{"formula": "Ru5Pt3", "sg": "Cmm2", "case": "neutral Pt vacancy (site 2 of 2), 32-atom cell, Ru-rich", "xc": "SevenNet-l3i5 (machine-learned potential)", "formation energy [eV]": 1.3}
{"formula": "Y₂ZrSb₃ (yttrium zirconium antimonide)", "sg": "I4/mmm", "case": "substitutional Bi on the Sb site (next to 2 Y and 4 Zr), substitution level 1/15", "xc": "BEEF-vdW", "density of states within about 0.4 eV of the Fermi level [states/eV per atom]": 0.408}
{"formula": "La₂AgCu₃As₄ (lanthanum silver copper arsenide)", "sg": "C222", "xc": "HSEsol", "density of states within about 0.4 eV of the Fermi level [states/eV per atom]": 0.134}
{"formula": "Mg-Au-Bi compound Mg₂Au₃Bi", "sg": "P4/mmm", "xc": "MS1", "remark": "doubtful: it includes the strain energy of another functional's geometry", "formation energy [eV/atom]": -0.4}
{"formula": "TaVCrC₂ (tantalum vanadium chromium carbide)", "sg": "R3m", "xc": "r²SCAN", "density of states within about 0.4 eV of the Fermi level [states/eV per atom]": 0.662}
{"formula": "Cd₄STe₄Zn", "sg": "R3m", "case": "(112̄0) facet, film 4.4 angstroms in thickness", "xc": "GGA-PBEsol", "ionization energy [eV]": 5.5}
{"formula": "CrTi₂MoN₄ (chromium titanium molybdenum nitride)", "sg": "P3m1", "case": "(112̄0) facet, film 7.0 angstroms in thickness", "xc": "r²SCAN", "remark": "doubtful: the average over energy may be far from the value at the Fermi level itself, and can even change the other way", "density of states within about 0.2 eV of the Fermi level [states/eV per atom]": 0.559}
{"formula": "In4AlP2As3", "sg": "Cm", "case": "Hg substituting for In (site 2 of 4), 1 in 12", "xc": "r²SCAN", "lattice constant a [Å]": 7.234, "lattice constant b [Å]": 4.188, "lattice constant c [Å]": 17.43, "mean distance from the doped site to its 4 nearest neighbours [Å]": 2.609, "change in volume per atom [%]": -0.197}
{"formula": "Sn2GeSi", "sg": "P21/m", "xc": "r²SCAN", "volume [Å³/atom]": 28}
{"formula": "Mg-Sc-Ag compound Mg₄Sc₃Ag", "sg": "P4/mmm", "xc": "HSE06", "density of states within about 0.4 eV of the Fermi level [states/eV per atom]": 0.601}
{"formula": "Hf₂S₃Se₃Zr", "sg": "Cm", "xc": "rMS-RPBEl", "remark": "doubtful: it includes the strain energy of another functional's geometry", "formation energy [eV/atom]": -1.4}
{"formula": "Ta₂Ni₄AlGe₅ (tantalum nickel aluminum germanide)", "sg": "I4/mmm", "xc": "LDA", "remark": "doubtful: it includes the strain energy of another functional's geometry", "energy of mixing from TaNi2Al3 and TaNi2Ge3 in the P4/mmm structure [meV/atom]": -21.38}
{"formula": "Y-Hf-Rh compound Y₄HfRh₅", "sg": "P4/mmm", "xc": "r²SCAN+D3(BJ)", "formation energy [eV/atom]": -0.9}
{"formula": "Zr₂Ge (zirconium germanide)", "sg": "P6̄2m", "case": "(101̄0) facet, film 12.8 angstroms in thickness", "xc": "r²SCAN", "work function [eV]": 3.6}
{"formula": "Mn₄ZnGaC₂ (manganese zinc gallium carbide)", "sg": "P6̄m2", "case": "(112̄0) facet, film 7.1 angstroms in thickness", "xc": "BEEF-vdW", "net magnetic moment [μB/atom]": 1.0}
{"formula": "Au14CuGe", "sg": "Amm2", "case": "neutral Au vacancy (site 1 of 7), 32-atom cell, from the pure elements", "xc": "r²SCAN+SOC", "remark": "doubtful: it includes the strain energy of another functional's geometry", "formation energy [eV]": 0.5}